We ran r2SCAN+rVV10 with HSE06 band edges on a H interstitial defect in MgZnSe2 (space group I-42d) (in the growth that favours it most) and found that its E_form (EF at midgap) is 1.98 eV.

We ran r2SCAN with HSE06 band edges on substitutional La on the Sr site in Sr2Hf3O8 (space group C2/m) (in the growth that favours it most) (remark: further charges may be stable) and found that its E_form (EF at midgap) is -1.74 eV.

We ran r2SCAN with HSE06 band edges on substitutional Mn on the As site in orthorhombic As2O5 (site 4a at 0.12 0.03 0.28, in equilibrium with the phases into which the crystal would decompose) and found that its E_form (EF at midgap) is 2.20 eV.

When Tb on In's site in InAlN2 (space group I-42d) (in equilibrium with the phases into which the crystal would decompose) is calculated with r2SCAN with HSE06 band edges, the E_form (EF at midgap) is 0.95 eV.

We ran r2SCAN+rVV10 with HSE06 band edges on a vacant Se site in Tl2HfSe3 (space group P21/m) (site 2e at 0.13 0.25 0.69, in the growth that favours it most) (remark: further charges may be stable) and found that its E_form (EF at midgap) is 1.31 eV.

We ran r2SCAN with HSE06 band edges on substitutional Mg on the Cu site in Cu2SiSeS2 (space group Imm2) (in the growth that favours it most) and found that its E_form (EF at midgap) is 0.93 eV.

We ran r2SCAN with HSE06 band edges on a vacant F site in KBi4F13 (space group I-4) (site 2c at 0 0.5 0.25, in the growth that favours it most) (remark: further charges may be stable) and found that its E_form (EF at midgap) is -0.19 eV.

When C on As's site in Ca3Cu2Zn2As4 (space group P-3m1) (site 2d at 1/3 2/3 0.39, in the growth that favours it most) is calculated with r2SCAN with HSE06 band edges, the E_form (EF at midgap) is 1.88 eV.

We ran r2SCAN with HSE06 band edges on a vacant Hf site in HfZrO4 (space group P-1) (in the growth that favours it most) (remark: further charges may be stable) and found that its E_form (EF at midgap) is 3.25 eV.

When interstitial H in K4ZnAs2 (space group R-3m) (in the growth that favours it most) is calculated with r2SCAN+rVV10 with HSE06 band edges (remark: further charges may be stable), the E_form (EF at midgap) is 1.13 eV.

When O on N's site in Ga7BN8 (space group Cm) (site 4b at 0.08 0.28 0.53, in the growth that favours it most) is calculated with r2SCAN with HSE06 band edges (remark: further charges may be stable), the E_form (EF at midgap) is -0.85 eV.

We ran r2SCAN with HSE06 band edges on a vacant Dy site in rhombohedral DyOF (in the growth that favours it most) (remark: further charges may be stable) and found that its E_form (EF at midgap) is 1.73 eV.